| compound | symmetry | system | theory | result |
|---|---|---|---|---|
| GaCuRhTi | F4̄3m | +1.2% biaxial strain in the (111) plane | r2SCAN+rVV10 | density of states within about 0.2 eV of the Fermi energy 0.753 states/eV per atom; average Fermi velocity 3.035 10⁵ m/s; ΔE vs. the undeformed cell 3.790 meV per atom; average in-plane normal stress (+ tensile, − compressive) 3.678 GPa |
| ZnCd₃Te₄ | P3m1 | - | PET-OMat-S (machine-learned potential) | B_0 36 GPa |